Calculated properties

europium hydride chloride (P4/nmm), +1% uniaxial strain parallel to [110]
functional: DFT (PBEsol)
largest local spin magnetic moment μ_spin: 6.637 Bohr magnetons
energy relative to the unstrained structure: 0.365 meV/atom
σ_uniaxial (tensile > 0): 0.825 GPa

Y2CoAgO6 (R-3), using the Y2CoCuO6 cell parameters
functional: BEEF-vdW
remark: doubtful
largest local spin magnetic moment μ_spin: 0.715 Bohr magnetons